compound, symmetry, case, theory, remark, result
Nb2CrMn, Fm-3m, "neutral Mn vacancy, 32-atom cell, from the pure elements", DFT-PBEsol, doubtful, energy of formation 2.49 eV
Sc2Mo2BC2, "P1, #1", -, DFT (LDA), -, computed E_g 0.00 eV
La2Pd5Si2, "P4/mmm, #123", "neutral Pd vacancy defect (VPd) (12-fold site), 36-atom cell", DFT-r2SCAN, -, electronic DOS in a window of about ±0.4 eV centered on the Fermi energy 0.443 states/eV per atom
LaAg2Al2, "Cmme, #67", "Pt dopant on an Ag site (PtAg) (4-fold site), 1 in 12", r2SCAN+SOC, doubtful: it includes the strain energy of another functional's geometry, substitutional energy -1.77 eV
ScMnFe4, "F-43m, #216", "neutral Sc antisite on the Fe site (ScFe), 24-atom cell, from the pure elements", MACE-MPA-0 (machine-learned potential), -, energy of formation 1.05 eV
TaPd5Zn4, "P4/mmm, #123", "(1 1 0) face, 6.0 Å film", vdW-DF2, -, electronic DOS in a window of about ±0.2 eV centered on the Fermi energy 0.389 states/eV per atom
TiGeO4, "I41md, #109", "neutral Ge vacancy defect (VGe), 48-atom cell", r2SCAN+D3(BJ), "doubtful: the moment doesn't fit the electron count, so bands are partly filled on this k-mesh", computed widest band gap in the vicinity of the Fermi level 1.515 eV; computed E_gap (HOMO-LUMO) 0.000 eV
Pd2Au5Ag, Pbam, "neutral Au vacancy (site 2 of 3), 32-atom cell", DFT-r2SCAN, -, electronic DOS in a window of about ±0.4 eV centered on the Fermi energy 0.337 states/eV per atom
Ru2CoNi, P-6m2, "(11-20) surface, 6.5 Å film", DFT-r2SCAN, doubtful: it includes the strain energy of another functional's geometry, surface energy γ 2.73 J/m2
CoSeBr, "Pmmn, #59", "2D sheet, 2 layers", HISS, "doubtful: the run may have ended in a false, metastable or unconverged electronic or spin state", net magnetic moment μ 0.03 μB/atom
Mn8Co, I4/mmm, -, MACE-MPA-0 (machine-learned potential), not the ground state, stiffness matrix element C44 112.3 GPa; VRH Poisson's ratio 0.279; longitudinal wave velocity of the polycrystalline aggregate 5.082 km/s; polycrystalline transverse sound velocity 2.812 km/s; Debye temperature derived from elastic moduli 418.2 K
Ti8Si2C3N3, "P-3m1, #164", "Zr dopant on a Ti site (ZrTi) (next to 6 N), 12.5% Zr", SCAN, -, electronic DOS in a window of about ±0.4 eV centered on the Fermi energy 0.302 states/eV per atom